Calculated properties

## tetragonal Pd$_{8}$Te (I4/mmm)
r²SCAN+SOC results
remark: doubtful: it includes the strain energy of another functional's geometry
formation energy per atom: -0.13 eV atom⁻¹

## rhombohedral KTlI$_{2}$ (R3m)
WC results
reciprocal of the direction-averaged inverse hole effective mass: 1.202 m_0
G$_{VRH}$: 5.52 GPa
Young's modulus E in the Hill approximation: 14.74 GPa
stiffness matrix element C11: 18.20 GPa
stiffness matrix element C12: 11.10 GPa